First-principles data

Li₄BiSe₂I₃ (R3m)
functional: r2SCAN+D4
volume: 28.8 Å³ per atom

BaU₂Au₆ (P6/mmm)
functional: DFT-PBE
volume: 24.2 Å³ per atom

ThClF3 (C2/m)
functional: hybrid DFT (HSE06)
volume: 20.2 Å³ per atom

LiBaLaTe₃ (Cmcm)
functional: DFT-PBE
volume: 35.2 Å³ per atom

Fe2OsAs6 (Pnnm)
functional: DFT (r2SCAN)
volume: 15.8 Å³ per atom

Na₂Ni₃Se₄ (Fddd)
functional: r2SCAN+rVV10
volume: 19.8 Å³ per atom

ZrTiAsH (P4/nmm)
functional: DFT (r2SCAN)
volume: 14.0 Å³ per atom

NaCrGe₂S₆ (C2/c)
functional: DFT-PBE
volume: 21.0 Å³ per atom